* AlP (aluminum phosphide) (space group P6_3/mmc), at 3 gigapascals: GFN1-xTB (tight binding) volume 23 Å³ per atom
* TiPt2Se6 (titanium platinum selenide) (space group P-3m1): PBE+D3(BJ) volume 20 Å³ per atom